Calculated properties

AuAg2Pt (P4/mmm); EAM (force field) (remark: doubtful: the cell and its end members may not have kept one structure); energy of mixing ΔE_mix (reference states: PtAg3 and PtAu3, both in space group Pm-3m) -26.52 meV atom⁻¹
Au3Ag3Pt2 (Fmmm); LDA (remark: doubtful: the cell and its end members may not have kept one structure); energy of mixing ΔE_mix (reference states: PtAg3 and PtAu3, both in space group Pm-3m) -36.29 meV atom⁻¹